[PBE] AlGaCdS₄, atomically thin sheet (remark: doubtful): work function = 6.50 eV
[SevenNet-l3i5 (machine-learned potential)] SrMg₄Hf (P-6m2): volume per atom = 26.3 Å3/atom